DFT results

Calculations on neutral Ga on the As site (GaAs) (site 1 of 3) in As$_{2}$Ga$_{3}$Sb in P$\bar{4}$m2 (24 atoms per supercell, pure elements as reference) with HSE06 (remark: doubtful: it includes the strain energy of another functional's geometry) yield an energy of formation of 2.2 eV.

With TM, we obtain for an Y substitutional on Ca (YCa) (next to 4 Ca and 12 Pt) in Ca-La-Pt compound Ca$_{3}$LaPt$_{8}$ in Cm (1-in-9 replacement) a N(E) within ~0.4 eV of E$_{F}$ of 0.598 states/eV per atom.

Calculations on the V-Rh-Pt compound V$_{3}$RhPt$_{4}$ in Amm2 with MACE-MPA-0 (machine-learned potential) yield a transverse sound velocity v$_{t}$ of the polycrystalline aggregate of 2.418 km s⁻¹ and a Θ$_{D}$ (elastic) of 331.4 K.

Calculations on the iron indium silicide Fe$_{3}$In$_{2}$Si$_{3}$ in P$\bar{1}$ with SevenNet-0 (machine-learned potential) yield a formation enthalpy of -0.2 eV atom⁻¹.

Calculations on neutral interstitial Li (Li$_{i}$) in BaLaNO in R3m (28 atoms per supercell, pure elements as reference) with SevenNet-0 (machine-learned potential) yield an energy of formation of 1.0 eV.

With MS1, we obtain for the (010) facet of ordered Hf$_{0.5}$Ti$_{0.5}$Ni in P2$_{1}$/m (film thickness 7.9 Å) a calculated E$_{gap}$ of 0.0 eV.

Calculations on Cu$_{2}$O$_{10}$P$_{2}$U in C2/m with HISS (remark: doubtful) yield a calculated widest DOS gap near the Fermi level E$_{F}$ of 5.008 eV.

With WC, we obtain for CaClCs$_{2}$I$_{3}$ in Immm a calculated E$_{gap}$ of 4.0 eV.

With r2SCAN+D3(BJ), we obtain for the ruthenium silver gold oxide Ru$_{2}$AgAu$_{3}$O$_{10}$ in Pmm2 a mean separation ⟨d⟩ between gold and its 4 closest neighbors of 2.125 Å.

With PET-OMat-S (machine-learned potential), we obtain for HgMg3Te4 in Cm an average volume per atom of 35 Å³/atom.

Calculations on the magnesium zinc mercury selenide MgZnHg$_{4}$Se$_{6}$ in Cm with N12 yield a transverse sound velocity v$_{t}$ of the polycrystalline aggregate of 1.565 km s⁻¹ and a Θ$_{D}$ (elastic) of 173.3 K.

With r2SCAN, we obtain for the zirconium titanium nitride ZrTi$_{5}$N$_{6}$ in P4/mmm an a-axis lattice constant of 3.051 Å and a c of 12.90 Å.